{"compound": "an adlayer of NH on Al/Cu-terminated η2-CuAl(001) (axes b < c < a)", "system": "1.23 nm² cell", "method": "r2SCAN+rVV10//rev-vdW-DF2", "remark": "not checked against measurements; the surface itself rearranges; lies above a mixture of thinner and denser layers in rev-vdW-DF2", "mean formation energy per adsorbate at 2.4 per nm², against NH₃(g) and H₂(g) [eV]": -0.45, "mean formation energy per adsorbate at 4.1 per nm², against NH₃(g) and H₂(g) [eV]": -0.56, "mean formation energy per adsorbate at 6.5 per nm², against NH₃(g) and H₂(g) [eV]": -0.66}
{"compound": "NH₂-covered Al-terminated Ni₂Al₃(10-11)", "system": "1.21 nm² of surface per periodic cell", "method": "optB88-vdW//rev-vdW-DF2", "remark": "not checked against measurements", "mean formation energy per adsorbate at 0.8 per nm², against NH₃(g) and H₂(g) [eV]": -1.70, "mean formation energy per adsorbate at 4.1 per nm², against NH₃(g) and H₂(g) [eV]": -1.43, "mean formation energy per adsorbate at 5.8 per nm², against NH₃(g) and H₂(g) [eV]": -1.27, "mean formation energy per adsorbate at 8.3 per nm², against NH₃(g) and H₂(g) [eV]": -1.16, "mean formation energy per adsorbate at 9.9 per nm², against NH₃(g) and H₂(g) [eV]": -1.08}